DFT results

3C-SiC
functional: GGA-PBEsol
G_Hill: 187.2 GPa
Young's modulus E in the Hill approximation: 437.9 GPa
stiffness matrix element C11: 389.3 GPa
stiffness matrix element C12: 137.0 GPa
stiffness matrix element C44: 243.8 GPa
isotropic Poisson ratio (VRH): 0.170
observed: shear modulus 191 GPa (β), Young's modulus 414 GPa (polycrystal, chemically vapor deposited, fully dense), C11 390 GPa (cubic), C12 142 GPa (cubic), C44 256 GPa (cubic), Poisson's ratio 0.16 (beta, ceramic, sintered, about 93% dense)

MgO
functional: r²SCAN
isotropic Poisson ratio (VRH): 0.182
aggregate compressional wave velocity VP: 9.892 km s⁻¹
transverse wave speed cT in a polycrystalline solid: 6.170 km s⁻¹
θD from the mean sound velocity: 965.2 K
observed: Poisson's ratio 0.175, longitudinal speed of sound 9.57 km/s, transverse speed of sound 6.041 km/s, Debye temperature 942 K (periclase, 298 K, from elastic constants, from room-temperature elastic data)

CuIr [P-6m2]
functional: GGA-PBEsol
density of states within about 0.2 eV of the Fermi energy: 1.167 states/eV per atom
G_Hill: 98.06 GPa
Young's modulus E in the Hill approximation: 262.1 GPa
stiffness matrix element C11: 475.4 GPa
stiffness matrix element C12: 220.4 GPa
stiffness matrix element C13: 158.8 GPa

rutile SnO2 [P42/mnm]
functional: PBEsol on HSE06 bands+SOC
isotropically averaged electron mobility μe at 300 K: 337.4 cm²/Vs
μe,ab (300 K): 289.4 cm²/Vs
electron mobility parallel to c at 300 K: 433.5 cm²/Vs
electron mobility (strain-plane average, 300 K): 289.4 cm²/Vs
out-of-plane electron mobility at 300 K under in-plane strain: 433.5 cm²/Vs
observed: electron mobility 260 cm²/(V s), electron mobility 250 cm²/(V s) (bulk, approximate value)